First-principles data

With r²SCAN, we obtain for Al2Se3 in R3, no. 146 an electron band mass of 0.21 m0.
Calculations on beta-NaFeO2-type MgSiN2 (-2% strain applied along the [100] axis) with GGA-PBE yield a hole effective mass (harmonic mean over directions) of 1.450 m0, an E_strained − E_unstrained of 3.345 meV/atom and a stress along the uniaxial loading direction (positive for tension) of -4.748 GPa.
Calculations on antiperovskite Ca3SnO in Pm-3m, no. 221 (+2.25% strain applied along the [001] axis) with RPBE+D3 yield a stress along the uniaxial loading direction (positive for tension) of 1.815 GPa.
Calculations on PbSb in P4/mmm with GGA-PBEsol yield a density of 8.954 g/cm^3, an average nearest-neighbour interatomic distance of 3.104 Å, a lattice parameter a of 3.104 Å, a length of lattice vector c of 6.333 Å and an average nearest-neighbor distance at the 6-coordinate Pb site of 3.125 Å.
Calculations on GaAlSb2 in P3m1 (-4.5% biaxial strain in the (11-20) plane) with PBE0 yield a theoretical bandgap energy of 0.90 eV.
When unstrained SrTiO3 (cubic perovskite, Pm-3m) is measured, the band gap is 3.2 eV. With GW (G0W0@PBEsol), we obtain for cubic SrTiO3 (-2.4% strain applied along the [111] axis) a theoretical bandgap energy of 3.35 eV.
With GGA-PBEsol, we obtain for CsKMgSe2 in P-4m2, no. 115 (remark: doubtful) a hole effective mass (harmonic mean over directions) of 1.362 m0.
With GGA-PBE, we obtain for BiCu2PS2 in I4/mmm, no. 139 (remark: doubtful: it includes the strain energy of another functional's geometry) a formation energy from the elements of 0.06 eV/atom.
Calculations on ordered Sn0.5Ge2Si0.5N4 in R3m, no. 160 with GGA-PBEsol yield a lattice parameter a of 5.876 Å, a length of lattice vector c of 14.34 Å, a density of 6.380 g/cm^3 and an average nearest-neighbour interatomic distance of 1.929 Å.
With GGA-PBEsol, we obtain for LiBiO3 in R-3c, no. 167 ((0001) in-plane biaxial strain of -2%) a lattice parameter a of 5.296 Å, a length of lattice vector c of 14.51 Å, a density of 7.462 g/cm^3, an average nearest-neighbour interatomic distance of 1.912 Å, a smallest first-neighbour distance of lithium of 1.864 Å and a maximum distance from Li to its first-shell neighbors of 1.864 Å.
Calculations on L12 Pt3Pb in Pm-3m with r²SCAN yield a density of states within about 0.2 eV of the Fermi energy of 0.264 states/eV per atom, a mean magnitude of the group velocity on the Fermi surface of 3.138 10⁵ m/s, a modulus of rigidity (Hill average) of 46.80 GPa, a modulus of elasticity (Hill average) of 130.0 GPa, a C11 of 240.9 GPa and a C12 of 171.8 GPa.
With GGA-PBE, we obtain for Nb6SiAs in Pm-3, no. 200 a density of 8.144 g/cm^3, an average nearest-neighbour interatomic distance of 2.621 Å, a lattice parameter a of 5.126 Å and an average nearest-neighbor distance at the 14-coordinate Nb site of 2.978 Å.